Calculations on the Σ3 (111)[1-10] symmetric tilt CSL boundary in CsCl-type RhAl with Rh substituted by Co (one solute atom per 0.61 nm²) with r2SCAN (remark: not checked against measurements; the fracture surfaces are metastable) yield a solute-induced change in the work of separation per solute atom in the Rice-Wang model, lowest-energy site on either fracture surface (negative = embrittling) of -0.37 eV, a segregation-induced change in ideal work of fracture per unit area, solute at its most stable site on either fracture surface of -0.10 J m⁻² and a surface segregation energy from a substitutional site in bulk RhAl, solute at its most stable site on either fracture surface (negative if bound) of -0.29 eV.
Calculations on zinc at the Σ5 (310)[001] symmetric tilt grain boundary in bcc molybdenum (one solute atom per 0.78 nm²) with RPBE (remark: only its sign in r2SCAN was checked against measurements) yield a solute-induced change in the work of separation per solute atom in the Rice-Wang model, lowest-energy site on either fracture surface (negative = embrittling) of -1.41 eV.